Computed values

* YFeAl4 (Pmma): hybrid DFT (HSE06) electronic density of states near the Fermi level (within about 0.4 eV) 0.330 states/eV per atom
* ZrSe3 (zirconium triselenide), Sb_{Se} center (3-fold site) in a sheet, x_Sb = 16.7%: DFT (r2SCAN) (remark: doubtful: the cells may differ in a second way, such as a distortion that only some of them made, so their differences needn't come from the stated change) electronic density of states near the Fermi level (within about 0.4 eV) 0.235 states/eV per atom
* Ge2HfTiO6 (R3m), (11-20) slab, t_film = 8.4 Å: hybrid DFT (HSE06) surface formation energy 0.6 J/m²
* LuHOSe (P2_1/m), (010) slab, t_film = 7.8 Å: TASK ionization energy 5.1 eV
* RuCu3Al6 (P3m1): DFT (LDA) electronic density of states near the Fermi level (within about 0.4 eV) 0.221 states/eV per atom
* Ir3B2 (Fdd2): hybrid DFT (HSE06) calculated band gap 0.0 eV
* Mg3LaAl8 (P3): DFT-PBEsol electronic density of states near the Fermi level (within about 0.4 eV) 0.424 states/eV per atom
* Ba5AgZn4 (P4/mmm), (110) slab, t_film = 11.3 Å: DFT (r2SCAN) ⟨d_NN⟩ 3.356 angstrom, extent of the slab's atomic coordinates along the surface normal 8.845 angstrom, shortest interatomic distance d_min 3.320 angstrom
* Cd5SSe4 (I-4), neutral Cu interstitial, 30-atom cell, from the pure elements: DFT (LDA) (remark: doubtful: it includes the strain energy of another functional's geometry) E_f 1.6 eV
* YRhSb (F-43m), (110) slab, t_film = 11.4 Å: hybrid DFT (HSE06) workfunction 3.6 eV
* VNi3Se4 (P-43m), Ni_{V}^{0} center, cell size N_atoms = 32: PBEsol+DMFT maximum long-time d-shell magnetic moment in the paramagnetic phase 0.239 Bohr magnetons, largest instantaneous d-shell magnetic moment 1.829 Bohr magnetons
* rock-salt ZrN (Fm-3m): DFT-PBEsol electronic density of states near the Fermi level (within about 0.4 eV) 0.322 states/eV per atom
* CoPt4Cu5 (P-1), (001) slab, t_film = 11.3 Å: vdW-DF-C09 electronic density of states near the Fermi level (within about 0.2 eV) 0.939 states/eV per atom, spin polarisation near the Fermi level -49.83 %, maximum atom-resolved spin moment 1.892 Bohr magnetons
* Ba3SiO5 (I4/mcm), Co substituting for Si, 1 in 4: DFT (r2SCAN) cell parameter a 7.293 angstrom, length of lattice vector c 11.37 angstrom, mean dopant–neighbour distance over the 4 closest atoms 1.784 angstrom, per-atom volume change ΔV/V_0 0.720 %
* CuPbAsS3 (Pmn21), neutral H interstitial, 24-atom cell: r2SCAN+rVV10 calculated widest band gap in the vicinity of the Fermi level 0.457 eV, calculated HOMO-LUMO gap 0.457 eV [lab value: undoped CuPbAsS3 (Pmn21): band gap 1.33 eV (295 K)]
* Co5Pd (P-3m1): DFT (r2SCAN) magnetization M 1.6 μ_B/atom